Simulation summary

## SnVS2Se2 (Pm), phosphorus replacing selenium (site 1 of 4), 25% P
LAK results
density of states within about 0.4 eV of the Fermi level: 0.295 states/eV per atom
spin polarisation near the Fermi level: 78.70 %
net spin moment of the cell: 3.074 μB
largest spin moment on one atom: 1.827 μB

## MgCo4Ga3 (R-3m)
DFT-r2SCAN results
density of states within about 0.2 eV of the Fermi level: 0.285 states/eV per atom
shear modulus (Hill average): 105.4 GPa
Young's modulus (Hill average): 264.0 GPa
elastic constant C11: 332.1 GPa
elastic constant C12: 109.7 GPa
elastic constant C13: 90.18 GPa

## PtHf3Se8 (P-3m1), neutral platinum vacancy defect, 48-atom cell, from the pure elements
HSE06+D3(BJ) results
remark: doubtful: it includes the strain energy of another functional's geometry
formation energy: 4.82 eV

## In3AlZn4Rh4Ir4 (P-43m)
DFT-r2SCAN results
density: 12.87 g/cm³
mean distance to the nearest neighbour: 2.647 Å
lattice constant a: 6.162 Å
mean distance from Al to its 8 nearest neighbours: 2.709 Å
mean distance from In to its 8 nearest neighbours: 2.682 Å

## Rh3Ti2Y(110) slab (P4/mmm), 8.7 Å film
DFT-HSE06 results
density of states within about 0.2 eV of the Fermi level: 0.607 states/eV per atom

## Ag6Pd7 (R-3m)
PET-MAD-S 1.6 (machine-learned potential) results
remark: without LO-TO splitting
highest zone-center phonon: 296 cm⁻¹

## CaSr4O5(001) slab (I4/m), 10.1 Å film
DFT-HSE06 results
calculated band gap: 3.60 eV

## AgSeO3 (P2_1/m), freestanding sheet, 1 layer
optB86b-vdW results
work function: 5.99 eV

## NiMgP (P4/nmm)
DFT-PBEsol results
bulk modulus: 114 GPa

## Rb2Li2PbO4 (C2/m)
MACE-MPA-0 (machine-learned potential) results
formation energy: -1.53 eV per atom

## kesterite Cu2ZnSnSe4 (I-4), Ga substituting for Cu (site 1 of 2), 1 in 8
r2SCAN+D3(BJ) results
calculated gap between filled and empty levels: 0.000 eV

## indium monotelluride (R-3m), freestanding sheet, 1 layer
HSEsol results
electron effective mass: 0.14 electron masses